DFT results

When Co₃NiGa₄ in P4/mmm is calculated with DFT (r2SCAN), the Weiss constant θ is 25 K. When V2MoGe6 in C222 is calculated with DFT (r2SCAN), the elastic stiffness C11 is 280 GPa, the elastic stiffness C12 is 57.6 GPa, the elastic stiffness C13 is 69.5 GPa, the elastic stiffness C22 is 291 GPa, the elastic stiffness C23 is 70.6 GPa and the elastic stiffness C33 is 352 GPa. When ZnSbN in Cm is calculated with r2SCAN+rVV10, the Zn 3d orbital occupancy per atom is 10, the occupied Zn 3d band center relative to the Fermi level is -7.60 eV, the Sb 5s orbital occupancy per atom is 1.9, the occupied Sb 5s band center relative to the Fermi level is -8.89 eV, the Sb 5p orbital occupancy per atom is 3.8 and the occupied Sb 5p band center relative to the Fermi level is -2.50 eV. We ran DFT (r2SCAN) on MgRuSb in P4/nmm and found that its Ru 4d PDOS at EF (states/eV/Ru atom) is 0.80, its Sb 5s PDOS at EF (states/eV/Sb atom) is 0.043 and its Sb 5p PDOS at EF (states/eV/Sb atom) is 0.53.